Computed values

3R-NbSe$_2$, neutral selenium vacancy ($\mathrm{V_{Se}}$), 3a site (0, 0, 0.42), Se-rich conditions
functional: r2SCAN+rVV10
E$_f$ (unrelaxed): 3.41 eV

OTi$_3$Zn in Cmcm, No. 63, neutral oxygen vacancy ($\mathrm{V_{O}}$), in the oxygen-rich limit
functional: r²SCAN
E$_f$ (unrelaxed): 6.38 eV
change in total magnetization: 0.0 Bohr magnetons

CoPt$_2$S$_4$ in Imma, No. 74, neutral sulfur vacancy ($\mathrm{V_{S}}$), Wyckoff 8i, x = 0.24, y = 0.25, z = 0.02, sulfur-rich growth
functional: r²SCAN
E$_f$ (unrelaxed): 2.55 eV
change in total magnetization: 0.0 Bohr magnetons

layered perovskite O$_4$Sr$_2$Ti, neutral titanium vacancy ($\mathrm{V_{Ti}}$), in the titanium-rich limit
functional: r²SCAN
E$_f$ (unrelaxed): 16.74 eV
change in total magnetization: 2 Bohr magnetons

IrO$_6$PdTe in P$\bar{3}$1c, No. 163, neutral tellurium vacancy ($\mathrm{V_{Te}}$), in the tellurium-rich limit
functional: r²SCAN
E$_f$ (unrelaxed): 7.17 eV
change in total magnetization: -5.9 Bohr magnetons

N$_3$O$_{11}$RbU in R$\bar{3}$c, No. 167, neutral rubidium vacancy ($\mathrm{V_{Rb}}$), in the rubidium-rich limit
functional: r²SCAN
E$_f$ (unrelaxed): 7.02 eV
change in total magnetization: 1 Bohr magnetons

Al$_3$O$_{12}$Sc$_2$Y$_3$ garnet, neutral aluminum vacancy ($\mathrm{V_{Al}}$), in the aluminum-rich limit
functional: r²SCAN
E$_f$ (unrelaxed): 13.54 eV
change in total magnetization: 1 Bohr magnetons

HfIn$_9$La$_2$ in P4/mmm, No. 123, neutral indium vacancy ($\mathrm{V_{In}}$), Wyckoff position 1c at (0.5, 0.5, 0), In-rich limit
functional: r²SCAN
E$_f$ (unrelaxed): 0.94 eV

CaZn7O8 in P3m1, neutral O vacancy, site 3d at 0.82 0.18 0.87, O-rich
functional: r²SCAN
E$_f$ (unrelaxed): 4.66 eV
change in total magnetization: 0.0 Bohr magnetons

Ti7TaC8 in Fm-3m, neutral Ti vacancy, site 24d at 0 0.25 0.25, Ti-rich
functional: r²SCAN
E$_f$ (unrelaxed): 9.13 eV
change in total magnetization: 0.0 Bohr magnetons

CaGe$_2$Ni$_2$ in I4/mmm, No. 139, neutral nickel vacancy ($\mathrm{V_{Ni}}$), in the nickel-rich limit
functional: r²SCAN
E$_f$ (unrelaxed): 1.16 eV
change in total magnetization: 0.0 Bohr magnetons

tetragonal Ge$_2$O$_7$Y$_2$, neutral yttrium vacancy ($\mathrm{V_{Y}}$), in the yttrium-rich limit
functional: r²SCAN
E$_f$ (unrelaxed): 17.01 eV
change in total magnetization: 1 Bohr magnetons

P$_4$SiSnZn$_2$ in I$\bar{4}$, No. 82, neutral phosphorus vacancy ($\mathrm{V_{P}}$), in the phosphorus-rich limit
functional: r²SCAN
E$_f$ (unrelaxed): 3.17 eV
change in total magnetization: 1 Bohr magnetons

CaCu$_2$O$_3$ in Pmmn, No. 59, neutral calcium vacancy ($\mathrm{V_{Ca}}$), in the calcium-rich limit
functional: r²SCAN
E$_f$ (unrelaxed): 8.56 eV
change in total magnetization: 0.0 Bohr magnetons

O$_3$Sr$_2$Zn in Pnma, No. 62, neutral zinc vacancy ($\mathrm{V_{Zn}}$), in the zinc-rich limit
functional: r²SCAN
E$_f$ (unrelaxed): 5.81 eV

melilite-type Ge$_2$O$_7$Sr$_2$Zn, neutral oxygen vacancy ($\mathrm{V_{O}}$), Wyckoff 4e, x = 0.36, y = 0.86, z = 0.72, oxygen-rich growth conditions
functional: r²SCAN
E$_f$ (unrelaxed): 4.17 eV
change in total magnetization: 0.0 Bohr magnetons

Zn2PN3 in Cmc21, neutral N vacancy, site 8b at 0.14 0.2 0.4, N-rich
functional: r²SCAN
E$_f$ (unrelaxed): 4.06 eV
change in total magnetization: 1 Bohr magnetons

SrNb8O14 in Pbam, neutral Nb vacancy, site 8i at 0.13 0.58 0.23, Nb-rich
functional: r²SCAN
E$_f$ (unrelaxed): 6.20 eV
change in total magnetization: 1 Bohr magnetons

η-AuSn$_4$ in Ccce, No. 68, neutral tin vacancy ($\mathrm{V_{Sn}}$), in the tin-rich limit
functional: r²SCAN
E$_f$ (unrelaxed): 0.63 eV

A15 AuZr$_3$, neutral zirconium vacancy ($\mathrm{V_{Zr}}$), in the zirconium-rich limit
functional: r²SCAN
E$_f$ (unrelaxed): 2.74 eV

NiPTi in Pnma, No. 62, neutral phosphorus vacancy ($\mathrm{V_{P}}$), in the phosphorus-rich limit
functional: r²SCAN
E$_f$ (unrelaxed): 3.96 eV

rock-salt SrTe, neutral strontium vacancy ($\mathrm{V_{Sr}}$), in the strontium-rich limit
functional: r2SCAN+rVV10
E$_f$ (unrelaxed): 6.70 eV

HgO$_4$W in C2/c, No. 15, neutral tungsten vacancy ($\mathrm{V_{W}}$), in the tungsten-rich limit
functional: r²SCAN
E$_f$ (unrelaxed): 18.18 eV
change in total magnetization: 2 Bohr magnetons

B$_6$Co$_{12}$Y in R$\bar{3}$m, No. 166, neutral cobalt vacancy ($\mathrm{V_{Co}}$), 18h site at (0.09, 0.91, 0.37), Co-rich conditions
functional: r²SCAN
E$_f$ (unrelaxed): 1.66 eV
change in total magnetization: -0.5 Bohr magnetons

Au$_3$BaIn$_3$ in Pmmn, No. 59, neutral indium vacancy ($\mathrm{V_{In}}$), Wyckoff 4e, x = 0.25, y = 0.06, z = 0.61, indium-rich growth conditions
functional: r²SCAN
E$_f$ (unrelaxed): 1.58 eV

BF$_4$In in Pnma, No. 62, neutral fluorine vacancy ($\mathrm{V_{F}}$), Wyckoff position 4c at (0.19, 0.25, 0.56), F-rich limit
functional: r²SCAN
E$_f$ (unrelaxed): 6.45 eV
change in total magnetization: 1 Bohr magnetons

LuBiO4 in C2/c, neutral Bi vacancy, Bi-rich
functional: r²SCAN
E$_f$ (unrelaxed): 10.86 eV
change in total magnetization: 1 Bohr magnetons

N$_5$Ta$_4$ in I4/m, No. 87, neutral tantalum vacancy ($\mathrm{V_{Ta}}$), in the tantalum-rich limit
functional: r²SCAN
E$_f$ (unrelaxed): 3.69 eV
change in total magnetization: 0.0 Bohr magnetons

DyHo$_4$Sm$_3$ in Pmn2$_1$, No. 31, neutral dysprosium vacancy ($\mathrm{V_{Dy}}$), in the dysprosium-rich limit
functional: r²SCAN
E$_f$ (unrelaxed): 2.04 eV
change in the non-4f part of the net moment: -2.3 Bohr magnetons

Ba2Ti6O13 in C2/m, neutral Ba vacancy, Ba-rich
functional: r2SCAN+U
E$_f$ (unrelaxed): 5.79 eV
change in total magnetization: 0.0 Bohr magnetons

O$_6$WY$_2$ in P2$_1$2$_1$2$_1$, No. 19, neutral oxygen vacancy ($\mathrm{V_{O}}$), 4a site (0.24, 0.32, 0.02), O-rich conditions
functional: r²SCAN
E$_f$ (unrelaxed): 5.99 eV
change in total magnetization: 0.0 Bohr magnetons

Ge$_2$Ni$_3$ in Pmma, No. 51, neutral germanium vacancy ($\mathrm{V_{Ge}}$), Wyckoff 2e, x = 0.25, y = 0, z = 0.68, germanium-rich growth conditions
functional: r²SCAN
remark: ends as Ni on Ge's site beside a vacancy of Ni
E$_f$ (unrelaxed): 2.25 eV